Calculated properties

Within r2SCAN meta-GGA, NdNiAl2 [Cmcm] (-2% uniaxial strain along [001]) is found to have an electronic density of states near the Fermi level (within about 0.2 eV) of 0.621 states/eV per atom, a spin polarisation of the electronic states near the Fermi level of 0.81 % and a largest local magnetic moment (spin contribution) of 2.894 Bohr magnetons.
PbV2O6 [P-31m] (on the lattice of CaV2O6) was studied in DFT (PBEsol), where its electronic density of states near the Fermi level (within about 0.2 eV) equals 0.195 states/eV per atom.
Within DFT-LDA, Sr2Pt3LiSb4 [P-4m2] is found to have an electronic density of states near the Fermi level (within about 0.2 eV) of 0.361 states/eV per atom.
CaAgZnSi$_2$ [I-4m2] was studied in WC, where its electronic density of states near the Fermi level (within about 0.2 eV) equals 0.206 states/eV per atom.